## Cu2S3Si in Cmc21, Si interstitial
DFT-HSE06 results
(2+/0) charge transition level above the VBM: 0.52 eV
(2+/0) charge transition level below the CBM: 1.94 eV
(0/1-) charge transition level above the VBM: 1.14 eV
(0/1-) charge transition level below the CBM: 1.32 eV
(1-/2-) charge transition level above the VBM: 1.61 eV
(1-/2-) charge transition level below the CBM: 0.86 eV

## BN, O migration by the vacancy mechanism, hexagonal, on N's site, paired with a vacancy of N, charge +2
DFT-r2SCAN results
remark: The guest and the vacancy have formal charges of one sign, so they may repel, and be kept together only by the definition; At the highest saddle the closed shell isn't the lowest electronic state; this method missed its lab check
migration barrier in the (0 0 1) plane: 5.78 eV

## (110)-oriented CFTS surface in P-42m, FeSnS2 termination above S and, on the other side, S termination above 2 Cu
DFT-r2SCAN results
averaged surface energy E_surf: 0.50 J/m2
azimuthally averaged mean surface stress (tensile > 0): 0.4 N/m

## F6FeLiMn in P321, Li diffusion via vacancies, ion charge: 1, path: the easiest
HSE06 on a learned potential's paths results
migration barrier: 0.46 eV